Q: What does the study of a defect (r2SCAN, against HSE06's band edges) give for a copper interstitial in ecandrewsite (TiZnO3)?
A: The defect's formation energy in mid-gap, under the growth that favours it is 1.95 eV and the interstitial's formation energy in mid-gap, from its element is 1.95 eV.

Task: estimate the the study of a defect (r2SCAN+rVV10, against HSE06's band edges) result for substitutional antimony on the sulfur site in 2H-WS2.
Answer: defect's formation energy in mid-gap, under the growth that favours it 0.98 eV

Task: estimate the the study of a defect (r2SCAN, against HSE06's band edges, with one trapped carrier's self-interaction removed) result for substitutional lead on the bismuth site in Bi3LuO6 in R-3, #148.
Answer: defect's formation energy in mid-gap, under the growth that favours it -0.09 eV

Q: What does the study of a defect (r2SCAN, against HSE06's band edges, with one trapped carrier's self-interaction removed) give for substitutional magnesium on the indium site in In4GeS4 in Pa-3, #205?
A: The defect's formation energy in mid-gap, under the growth that favours it is 1.58 eV.

Task: estimate the the study of a defect (r2SCAN+rVV10, against HSE06's band edges) result for Zr on Nb's site in Cs2AgNbS4 in Fddd.
Answer: defect's formation energy in mid-gap, under the growth that favours it 0.42 eV

Q: What does the study of a defect (r2SCAN, against HSE06's band edges) give for interstitial Al in TbCuW2O8 in P-1?
A: The defect's formation energy in mid-gap, under the growth that favours it is 4.25 eV and the interstitial's formation energy in mid-gap, from its element is -1.82 eV.

Q: What does the study of a defect (r2SCAN+rVV10, against HSE06's band edges) give for a nickel interstitial in wurtzite InSb in P6_3mc, #186?
A: The defect's formation energy in mid-gap, under the growth that favours it is 1.78 eV and the interstitial's formation energy in mid-gap, from its element is 1.44 eV.

Q: What does the study of a defect (r2SCAN, against HSE06's band edges) give for a sodium interstitial in In2MgN2 in R-3m, #166?
A: The defect's formation energy in mid-gap, under the growth that favours it is 3.37 eV and the interstitial's formation energy in mid-gap, from its element is 2.54 eV.